* AlSbO2 in C2/m: MACE-MPA-0 (machine-learned potential) largest normal-mode wavenumber at the simulation cell's Brillouin-zone center 542.3 cm^-1
* K2AuBr2Cl2 in Cmmm: r2SCAN meta-GGA largest normal-mode wavenumber at the simulation cell's Brillouin-zone center 261.8 cm^-1, alloy formation enthalpy from the P4/mmm parent compounds K2AuBr4 and K2AuCl4 -0.045 meV atom⁻¹